Computed values

RPBE//r2SCAN+rVV10 predicts that the etch step (*Si)2SiCl2 + HCl(g) → (*Si)SiCl3 + *SiH (HCl breaking the Si-Si back bond; once the site has reacted with 1 Cl2) on mono-Cl-terminated Si(100)-(2×1) (one Cl bonded to each dimer atom) (surface unit cell of 1.18 nm²) (remark: not checked against measurements; includes the strain of a crowded layer) has a reactant adsorption energy before reaction (negative means binding) of 0.08 eV and a reaction energy with the separated reactants as the zero of energy of -0.37 eV.

HSE06-D3(BJ)//r2SCAN+rVV10 predicts that the reaction N-H* + AlMe3 → N-AlMe2* + CH4 (first ligand exchange) on α-cristobalite SiO2(101) with NH2 at an areal density of 4.9 × 10¹⁴ cm⁻² (1.63 nm² surface cell) (remark: not checked against measurements; the surface is metastable, as it has a lower form) has an E_ads before reaction (negative = bound) of -1.57 eV, an E_rxn (non-interacting reactants to non-interacting products) of -1.50 eV, an energy of reaction ΔEr at the most favourable site studied (reactants and products both separated) of -2.11 eV, a net energy change for adsorption plus surface reaction, starting from separated reactants and excluding product desorption of -1.72 eV and an energy of desorption of the volatile reaction product of 0.22 eV.